{"formula": "PdNi2Au3Sn6", "sg": "P-3m1, #164", "case": "(10-10) surface plane, 3.6 Å film", "xc": "HSEsol", "remark": "doubtful: it includes the strain energy of another functional's geometry", "E_surf [J/m²]": 0.9}
{"formula": "Cd3ZnSTe3", "sg": "R3m, #160", "case": "(11-20) surface plane, 6.6 Å film", "xc": "r²SCAN+D3(BJ)-ATM+SOC", "remark": "doubtful: it includes the strain energy of another functional's geometry", "E_surf [J/m²]": 0.4}
{"formula": "Rb2LaOsO6", "sg": "Fm-3m, #225", "case": "(110) surface plane, 6.0 Å film", "xc": "MACE-MPA-0 (machine-learned potential)", "E_surf [J/m²]": 0.7}
{"formula": "Ag4Cu", "sg": "C2/c, #15", "case": "(001) surface plane, 9.2 Å film", "xc": "MS-PBEl", "remark": "doubtful: it includes the strain energy of another functional's geometry", "E_surf [J/m²]": 0.9}
{"formula": "LaIrRhAs2", "sg": "P4/nmm, #129", "case": "(100) surface plane, 8.6 Å film", "xc": "DFT-PBEsol", "E_surf [J/m²]": 1.2}
{"formula": "Ir4Ni5", "sg": "I4/mmm, #139", "case": "(110) surface plane, 5.5 Å film", "xc": "HSE03", "remark": "doubtful: it includes the strain energy of another functional's geometry", "E_surf [J/m²]": 2.7}
{"formula": "VWCr2", "sg": "Fm-3m, #225", "case": "(110) surface plane, 4.2 Å film", "xc": "DFT-PBEsol", "E_surf [J/m²]": 3.4}
{"formula": "WPtCu", "sg": "P4/nmm", "case": "(100) surface, 5.5 Å film", "xc": "hybrid DFT (HSE06)", "remark": "doubtful: it includes the strain energy of another functional's geometry", "E_surf [J/m²]": 2.4}